Computed values

Formula; Case; Functional; Remark; ¹⁷O QCC (C_Q) [MHz]
In-Zn-O in the amorphous phase (In:Zn at. ratio 5:1); "O atom (bonded to 3 In and 1 Zn; 3.13 Å from the defect) at an O vacancy holding two H (charge +2; as one H on metal and a hydroxyl; the missing O was bonded to 3 In; nearest metals In at 1.9 Å, In at 2.2 Å, In at 2.7 Å, In at 3.1 Å and In at 3.3 Å)"; HSE06 on r²SCAN geometries; "such values missed their lab check; a learned potential made the glass"; -2.92